Formula; Space group; System; Functional; Ionization energy [eV]
InGaN2; I-42d; (110) surface, 3.4 Å film; PBE0@PBE; 6.73